First-principles data

| Crystal | Space group | Functional | Result |
|---|---|---|---|
| BaCu3Te3 | P63/m | r2SCAN+rVV10 | ε_2 at 3 eV excluding the intraband (Drude) term 6.1; ε_2 at 5 eV excluding the intraband (Drude) term 6.8 |
| La6Zn5Ge | Cmmm | r²SCAN | ε_2 at 3 eV excluding the intraband (Drude) term 11; ε_2 at 5 eV excluding the intraband (Drude) term 5.4 |
| Na₂AgSnCl₆ | R3, No. 146 | r2SCAN+rVV10 | ε_2 at 3 eV excluding the intraband (Drude) term 0.41; ε_2 at 5 eV excluding the intraband (Drude) term 1.0 |
| Ti | Ibam | r²SCAN | ε_2 at 0.5 eV excluding the intraband (Drude) term 64; ε_2 at 0.75 eV excluding the intraband (Drude) term 41; ε_2 at 1 eV excluding the intraband (Drude) term 36; ε_2 at 1.25 eV excluding the intraband (Drude) term 33; ε_2 at 1.5 eV excluding the intraband (Drude) term 37; ε_2 at 2 eV excluding the intraband (Drude) term 32 |